Calculations on a (001)-oriented surface of tetragonal Ba4In2O [#141] (film thickness 15.2 Å) with HSE06 (remark: doubtful: it includes the strain energy of another functional's geometry) yield a specific surface energy of 0.54 J/m^2. With HISS, we obtain for a (110)-oriented surface of monoclinic RuFeP4 [#10] (film thickness 9.7 Å) (remark: doubtful: it includes the strain energy of another functional's geometry) a specific surface energy of 2.04 J/m^2. Calculations on the (010) surface of CaZr5N6 [C2/m] (4.9 Å film) with PBEsol yield a specific surface energy of 3.44 J/m^2. Calculations on a (110)-oriented surface of orthorhombic Sr3Bi2O [#63] (film thickness 3.8 Å) with r2SCAN yield a specific surface energy of 0.59 J/m^2. With r2SCAN+SOC, we obtain for a (100)-oriented surface of MoSi2-type Au2Al (film thickness 6.7 Å) a specific surface energy of 1.32 J/m^2. Calculations on a (11-20)-oriented surface of rhombohedral FrLuSe2 [#166] (film thickness 8.2 Å) with r2SCAN yield a specific surface energy of 0.43 J/m^2. Calculations on a (110)-oriented surface of tetragonal cadmium fluoride (CdF2) [#136] (film thickness 14.5 Å) with PBEsol yield a specific surface energy of 0.41 J/m^2. With PET-OMat-S (machine-learned potential), we obtain for a (110)-oriented surface of monoclinic Ir3Se2Te4 [#12] (film thickness 15.4 Å) a specific surface energy of 0.96 J/m^2. With MACE-MPA-0+D3(BJ) (machine-learned potential), we obtain for a (11-20)-oriented surface of trigonal K3Cl2I [#164] (film thickness 6.9 Å) a specific surface energy of 0.39 J/m^2. With r2SCAN+D3(BJ)-ATM, we obtain for a (110)-oriented surface of cubic KSrRhH6 [#216] (film thickness 5.4 Å) a specific surface energy of 0.49 J/m^2. Calculations on a (100)-oriented surface of tetragonal MgTl2SiSe4 [#121] (film thickness 11.9 Å) with AM05 yield a specific surface energy of 0.15 J/m^2. Calculations on a (110)-oriented surface of tetragonal Ti5Pt4Pd [#123] (film thickness 7.9 Å) with PET-OMat-S (machine-learned potential) yield a specific surface energy of 1.94 J/m^2. Calculations on the (001) surface of Ti2W2C3 [C2/m] (10.3 Å film) with r2SCAN+SOC (remark: doubtful: it includes the strain energy of another functional's geometry) yield a specific surface energy of 2.74 J/m^2. With PBEsol, we obtain for the (010) surface of Sr3Cd2P4 [C2/m] (6.4 Å film) (remark: doubtful: the cells may differ in a second way, such as a distortion that only some of them made, so their differences needn't come from the stated change) a specific surface energy of 0.87 J/m^2. With PBEsol, we obtain for a (10-10)-oriented surface of hexagonal Ca2Zn3Al [#194] (film thickness 4.8 Å) a specific surface energy of 0.86 J/m^2. With MS-PBEl, we obtain for the (010) surface of TiV2C2 [Immm] (8.0 Å film) (remark: doubtful: it includes the strain energy of another functional's geometry) a specific surface energy of 2.27 J/m^2. With r2SCAN, we obtain for the (10-10) surface of Sc2Au4ZnGa [R-3m] (6.6 Å film) a specific surface energy of 1.13 J/m^2. Calculations on a (100)-oriented surface of tetragonal TaVGe [#129] (film thickness 8.9 Å) with r2SCAN yield a specific surface energy of 2.57 J/m^2. Calculations on the (010) surface of Mg3Ga2Al [Ibam] (21.3 Å film) with rev-vdW-DF2 (remark: doubtful: it includes the strain energy of another functional's geometry) yield a specific surface energy of 0.76 J/m^2. Calculations on a (0001)-oriented surface of hexagonal NbIr3 [#194] (film thickness 8.9 Å) with HSEsol (remark: doubtful: it includes the strain energy of another functional's geometry) yield a specific surface energy of 3.24 J/m^2. Calculations on a (11-20)-oriented surface of rhombohedral Sc4C2F [#166] (film thickness 4.9 Å) with r2SCAN yield a specific surface energy of 1.83 J/m^2. With r2SCAN+SOC, we obtain for a (110)-oriented surface of Heusler TiRu2Si (film thickness 18.9 Å) a specific surface energy of 2.69 J/m^2. Calculations on the (10-10) surface of Pd2Te3 [R-3] (8.1 Å film) with PBEsol yield a specific surface energy of 0.59 J/m^2. With PBEsol, we obtain for a (100)-oriented surface of monoclinic Y2Rh2Zn [#15] (film thickness 14.3 Å) a specific surface energy of 1.47 J/m^2.